{"formula": "α-cristobalite SiO2(101) with 4.9 single silanols per nm²", "case": "O atom (in C3H11HfO6Ti; bonded to C and Ti; one of 2 alike) of the adsorbed product of the step Hf-O-H* + Ti(OMe)4 → Hf-O-Ti(OMe)3* + MeOH (earlier: HfCl4 binds at O-H and loses Cl as HCl, then H2O replaces the grafted group's Cl with OH, releasing HCl (three times)), coverage 0.61 per nm²", "xc": "HSE06 ΔSCF on r2SCAN+rVV10 geometries", "remark": "its lab check passed, but had no case like this; the product may have lower forms", "O 1s core-level binding energy (CLBE, from the surface's pre-adsorption vacuum level, aligned to one measured peak) [eV]": 537.58, "O 1s BE shift from the substrate signal [eV]": -0.37}
{"formula": "hydroxylated α-Al2O3(0001) surface with 15.3 bridging OH groups per nm²", "case": "surface O atom (bonded to H and Al, and to Al of the adsorbate; donating 2 H bonds to O; 0.2 Å above the adsorbate-free surface's top heavy atom) beside the adsorbed product of the step O-H* + AlEt3 → O-AlEt2* + C2H6, coverage 0.73 per nm²", "xc": "r2SCAN ΔSCF on r2SCAN+rVV10 geometries", "remark": "its lab check passed, but had no case like this; the product may have lower forms", "O 1s core-level binding energy (CLBE, from the surface's pre-adsorption vacuum level, aligned to one measured peak) [eV]": 536.19, "O 1s BE shift from the substrate signal [eV]": 1.95, "O 1s BE shift from the substrate line (initial-state part only) [eV]": 1.45, "final-state contribution to the O 1s core-level shift relative to the substrate peak [eV]": 0.50}
{"formula": "fluorinated (-111) facet of m-HfO2 (θ_F = 18.3 nm⁻²)", "case": "O atom (bonded to H and C; donating an H bond to F) of intact adsorbed HCOOH, coverage 0.76 per nm²", "xc": "HSE06 ΔSCF on r2SCAN+rVV10 geometries", "remark": "its lab check passed, but had no case like this; the surface is metastable, as it has a lower form; a bond of the surface opens", "O 1s core-level binding energy (CLBE, from the surface's pre-adsorption vacuum level, aligned to one measured peak) [eV]": 541.02, "O 1s BE shift from the substrate signal [eV]": 3.07}